Computed values

Task: estimate the DFT-r2SCAN result for the Th3As5S (001) surface [#59] (remark: on (001), O next to Th, H to As).
Answer: energy of H2O's fragments side by side in r2SCAN -0.86 eV

Task: estimate the DFT-r2SCAN result for the Ag2Nb (001) surface [#67].
Answer: work function 3.95 eV

Task: estimate the r2SCAN+rVV10 result for Y5N4F2 [P-3m1].
Answer: mean surface energy of the equilibrium shape 0.74 J/m², share of the equilibrium shape on its main form of face 62 %, flatness of the equilibrium shape 3.72, elongation of the equilibrium shape 1, sphericity of the equilibrium shape 0.66 and formation energy of a 5 nm particle -2.463 eV per atom

Task: estimate the r2SCAN+rVV10 result for Al3AuP2Te2 [#115].
Answer: calculated band gap 0.55 eV

Q: What does DFT-r2SCAN give for ZnPd2Sc [#139]?
A: The density is 8.60 g/cm³, the energy above competing phases is -11 meV/atom, the cohesive energy is 4.23 eV/atom and the states at Fermi level is 0.37 per eV per atom.

Task: estimate the DFT-r2SCAN result for Ca4H8N2 [#8].
Answer: density 1.93 g/cm³, energy above competing phases 53 meV/atom and cohesive energy 3.29 eV/atom

Task: estimate the r2SCAN+rVV10 result for the Ni9As8 (110) surface [#225] (no spin).
Answer: surface energy 1.27 J/m2

Q: What does DFT-r2SCAN give for Sn4Cu4Pr3 [#71]?
A: The volume is 22.2 Å³/atom.

Task: estimate the DFT-r2SCAN result for Ti4Au6N3 [P4/mmm].
Answer: density 12.49 g/cm³, energy above competing phases 134 meV/atom, cohesive energy 5.01 eV/atom and states at Fermi level 0.34 per eV per atom

Task: estimate the DFT-r2SCAN result for Nb2Hf2C3As2 [#166].
Answer: shear modulus 116 GPa and Young's modulus 292 GPa

Task: estimate the DFT-HSE06 result for Ga2In4O9 [#12].
Answer: calculated band gap 3.01 eV

Q: What does DFT-r2SCAN give for NbRuSi2 [Pnma]?
A: The volume is 14.3 Å³/atom.